DFT results

ruthenium (0001) (clean starting surface, added fluorine coverage 1.3 nm⁻²), recoil ejection of F from the surface, kick along the outward normal to the F atom, which has 3 F-Ru bonds to the surface and is outermost, 0.76 nm² cell at 0 K / r2SCAN molecular dynamics (remark: this method missed its lab check on differences between elements' cohesive energies; the fragment may still share charge with the slab where its flight was stopped; from the kinematics of one elastic head-on hit from behind, so not a sputtering threshold) / min. He ion impact energy for threshold recoil: 7.33 eV / min. Ne ion impact energy for threshold recoil: 4.22 eV / min. Ar ion impact energy for threshold recoil: 4.82 eV / min. Kr ion impact energy for threshold recoil: 6.99 eV / min. Xe ion impact energy for threshold recoil: 9.54 eV / electron beam energy at the knock-on threshold: 35.3 keV
copper (110) (clean starting surface, added bromine coverage 8.4 nm⁻²), recoil ejection of Br from the surface, kick along the outward normal to the Br atom, which has 5 Br-Cu bonds to the surface and lies 0.16 Å below the highest atom, 0.72 nm² cell at 0 K / r2SCAN molecular dynamics (remark: this method missed its lab check on differences between elements' cohesive energies; the fragment may still share charge with the slab where its flight was stopped; may be off, as the trajectory didn't conserve energy well; from the kinematics of one elastic head-on hit from behind, so not a sputtering threshold) / min. He ion impact energy for threshold recoil: 17.3 eV / min. Ne ion impact energy for threshold recoil: 4.88 eV / min. Ar ion impact energy for threshold recoil: 3.53 eV / min. Kr ion impact energy for threshold recoil: 3.14 eV / min. Xe ion impact energy for threshold recoil: 3.34 eV / electron beam energy at the knock-on threshold: 104 keV
initially bare Al(110), then modified (added Br: 6.7 per nm²), recoil ejection of Al from the surface, kick along the outward normal to the Al atom, which has 7 Al-Al and 2 Al-Br bonds to the surface and lies 2.24 Å below the highest atom, 0.90 nm² cell at 0 K / r2SCAN molecular dynamics (remark: this method missed its lab check on differences between elements' cohesive energies; it passes close to another atom; from the kinematics of one elastic head-on hit from behind, so not a sputtering threshold) / min. He ion impact energy for threshold recoil: 20.7 eV / min. Ne ion impact energy for threshold recoil: 9.49 eV / min. Ar ion impact energy for threshold recoil: 9.65 eV / min. Kr ion impact energy for threshold recoil: 12.6 eV / min. Xe ion impact energy for threshold recoil: 16.4 eV / electron beam energy at the knock-on threshold: 104 keV
bare Mo(100) surface, recoil ejection of Mo from the surface, kick along the outward normal to the Mo atom, which has 9 Mo-Mo bonds to the surface and is outermost, 0.79 nm² cell at 0 K / r2SCAN molecular dynamics (remark: this method missed its lab check on differences between elements' cohesive energies; from the kinematics of one elastic head-on hit from behind, so not a sputtering threshold) / min. He ion impact energy for threshold recoil: 42.9 eV / min. Ne ion impact energy for threshold recoil: 11.5 eV / min. Ar ion impact energy for threshold recoil: 7.94 eV / min. Kr ion impact energy for threshold recoil: 6.62 eV / min. Xe ion impact energy for threshold recoil: 6.75 eV / electron beam energy at the knock-on threshold: 234 keV